We ran r2SCAN+rVV10 on the band of the Hf-O stretch of OH bonded to Hf (the highest in wavenumber of 3 such; one mode per cell) at the reacting site after the step O-Hf(C5H5)(OH)2* + H2O → O-Hf(OH)3* + CpH (earlier: HfCp(NMe2)3 binds at O-H and loses NMe2 as HNMe2, then H2O replaces the grafted group's NMe2 with OH, releasing HNMe2 (twice)) on SiO2(101) (α-cristobalite, 4.9 single silanols/nm²) (cell area 1.6 nm²) (remark: not checked against measurements; the product may have lower forms; less sure, as it couples to atoms that were held) and found that its out-of-plane IR intensity per cell is 45 km/mol. We ran DFT (PBEsol) on the band of the symmetric As-H stretch of AsH2 bonded to Si (one mode per cell) at the reacting site after the step AsH3(g) → AsH2* + H* (at the two atoms of one dimer (bare Si and bare Si)) on clean Si0.75Ge0.25(001)-2×1 (cell area 2.4 nm²) (remark: not checked against measurements; the product may have lower forms; rough, from few k-points) and found that its IR intensity per cell summed over both in-plane directions is 51 km/mol. We ran DFT (PBEsol) on the band of the Ga-O stretch of O bonded to Al, Ga and In (mixed with the Al-O stretch of O bonded to Al, Ga and In; skeletal bend at In bonded to five O; one mode per cell) at the reacting site after the step O-H* + AlMe3 → O-AlMe2* + CH4 on amorphous InGaZnO4 with a surface OH density of 6.9 nm⁻² (cell area 1.2 nm²) (remark: not checked against measurements; one small patch, and a learned potential made the glass; the product may have lower forms; rough, from few k-points) and found that its IR intensity per cell summed over both in-plane directions is 110 km/mol. We ran DFT (PBEsol) on the band of the Hf-Cl stretch of Cl bonded to Hf (the higher in wavenumber of 2 such; one mode per cell) at the reacting site after the step S-H* + HfCl4 → S-HfCl3* + HCl on Ge(100)-(2×1) surface made up of H–Ge–Ge–SH dimers with all SH groups on one side of the row (cell area 1.3 nm²) (remark: not checked against measurements; the product may have lower forms) and found that its out-of-plane IR intensity per cell is 40 km/mol. When the band of the antisymmetric Si-C stretch of CH3 bonded to Si (mixed with the rock of CH3 bonded to Si; one mode per cell) at the reacting site after the step SiMe3(NMe2) → SiMe3* + NMe2* on bare Ag(111) (1.2 nm² cell) is calculated with rev-vdW-DF2 (remark: not checked against measurements; the product may have lower forms), the out-of-plane IR intensity per cell is 0.0 km/mol. We ran DFT (PBEsol) on the band of the rock of CH3 bonded to Si (the 2nd highest in wavenumber of 3 such; 2 modes per cell) at the reacting site before the step O-SiMe3* + ZnEt2 → O-ZnEt* + SiMe3Et (earlier: SiMe3(NMe2) binds at O-H and loses NMe2 as HNMe2) on OH-terminated α-Al2O3(0001) with 15.3 bridging OH nm⁻² (cell area 1.4 nm²) (remark: not checked against measurements; rough, from few k-points) and found that its IR intensity per cell summed over both in-plane directions is 440 km/mol. We ran rev-vdW-DF2 on the band of the Mo-N stretch of NH2 bonded to Mo and N (mixed with the skeletal bend at NH bonded to two Mo and N; antisymmetric Mo-N stretch of NH bonded to two Mo and N; one mode per cell) at the reacting site after the step N2H4 → NHNH2* + H* (N2H4 dissociates at a bond to H) on clean Mo(110) surface (cell area 1.1 nm²) (remark: not checked against measurements; the product may have lower forms) and found that its out-of-plane IR intensity per cell is 0.2 km/mol. We ran r2SCAN+rVV10 on the band of the symmetric C-H stretch of CH3 bonded to three Ru (one mode per cell) at the reacting site after the step GaMe3 → GaMe2* + Me* on clean Ru(0001) surface (cell area 1.0 nm²) (remark: not checked against measurements; the product may have lower forms) and found that its out-of-plane IR intensity per cell is 0.0 km/mol. When the band of the S-H stretch of weakly hydrogen-bonded SH bonded to three Zn (2 modes per cell) on H2S-covered zinc-blende ZnS(110) (one molecule per topmost Zn, degree of dissociation into SH and H equal to 1/3) (cell area 1.2 nm²) is calculated with rev-vdW-DF2 (remark: not checked against measurements), the out-of-plane IR intensity per cell is 5.7 km/mol. We ran rev-vdW-DF2 on the band of the In-Cl stretch of Cl bonded to In (one mode per cell) at the reacting site after the step MoO2Cl2 → MoO2Cl* + Cl* on bare InP(110) surface (cell area 1.5 nm²) (remark: not checked against measurements; the product may have lower forms) and found that its out-of-plane IR intensity per cell is 5.0 km/mol. When the band of the skeletal bend at C bonded to three C and Ru (2 modes per cell) at the reacting site after the step O-H* + Ru(EtCp)(dmpd) → O-Ru(EtCp)* + Hdmpd (dmpd = 2,4-dimethylpentadienyl) on hydroxylated m-HfO2(-111) surface (OH coverage: 2.3 nm⁻² terminal, 2.3 nm⁻² bridging) (cell area 1.3 nm²) is calculated with DFT (PBEsol) (remark: not checked against measurements; the product may have lower forms), the out-of-plane IR intensity per cell is 4.0 km/mol. When the band of the Al-N stretch of NH bonded to Al and Hf (mixed with the Hf-N stretch of NH bonded to Al and Hf; wag of NH2 bonded to Al and Hf; one mode per cell) at the reacting site after the step N-H* + HfCl4 → N-HfCl3* + HCl on NH2/H-terminated AlN(10-10) (one NH2 on each surface Al, one H on each surface N) (cell area 0.9 nm²) is calculated with r2SCAN+rVV10 (remark: not checked against measurements; noisy force constants; the product may have lower forms), the out-of-plane IR intensity per cell is 36 km/mol. We ran DFT (PBEsol) on the band of the antisymmetric C-H stretch of CH2 bonded to C and Ir (one mode per cell) at the reacting site after the step ZnEt2 → ZnEt* + Et* on clean Ir(111) surface (cell area 1.0 nm²) (remark: not checked against measurements; the product may have lower forms) and found that its out-of-plane IR intensity per cell is 0.0 km/mol. When the band of the bend of OH bonded to three Y (the lower in wavenumber of 2 such; one mode per cell) at the reacting site before the step O-H* + SiMe3(NMe2) → O-SiMe3* + HNMe2 on hydroxylated bixbyite-type Y2O3(111) (3.1 bridging OH nm⁻²) (cell area 1.9 nm²) is calculated with r2SCAN+rVV10 (remark: not checked against measurements), the out-of-plane IR intensity per cell is 1.7 km/mol. We ran r2SCAN+rVV10 on the band of the symmetric Hf-Cl stretch of Cl bonded to Hf (one mode per cell) at the reacting site after the step HfCl4 → HfCl3* + Cl* on clean Co(0001) surface (cell area 0.8 nm²) (remark: not checked against measurements; the product may have lower forms) and found that its out-of-plane IR intensity per cell is 3.0 km/mol. We ran r2SCAN+rVV10 on the band of the As-S stretch of S bonded to As and two Ga (one mode per cell) on GaAs(100)-(2×2), ending in As-S pairs (cell area 1.3 nm²) (remark: not checked against measurements) and found that its out-of-plane IR intensity per cell is 0.9 km/mol. When the band of the N-H stretch of hydrogen-bonded NH bonded to Ga and Hf (one mode per cell) at the reacting site after the step N-H* + HfCl4 → N-HfCl3* + HCl on GaN(10-10), with one NH2 on each top Ga and one H on each top N (1.0 nm² cell) is calculated with DFT (PBEsol) (remark: not checked against measurements; the product may have lower forms), the out-of-plane IR intensity per cell is 13 km/mol. When the band of the symmetric C-H stretch of CH3 bonded to Si (one mode per cell) at the reacting site after the step SiH3CH3(g) → SiH2CH3* + H* (at neighbouring atoms of two dimers in one row (bare Si and bare Ge)) on adsorbate-free Si(001)-(2x1) (cell area 2.4 nm²) is calculated with r2SCAN+rVV10 (remark: not checked against measurements; the product may have lower forms), the out-of-plane IR intensity per cell is 0.2 km/mol. We ran rev-vdW-DF2 on the band of the bend of NH bonded to two Si (the higher in wavenumber of 2 such; one mode per cell) at the reacting site before the step N-H* + N-Hf(NH2)3* → (N)2Hf(NH2)2* + NH3 (earlier: HfCl4 binds at N-H and loses Cl as HCl, then NH3 replaces the grafted group's Cl with NH2, releasing HCl (three times)) on β-Si3N4(0001) with 6.0 NH2 and 6.0 NH per nm² (1.5 nm² cell) (remark: not checked against measurements) and found that its out-of-plane IR intensity per cell is 0.0 km/mol.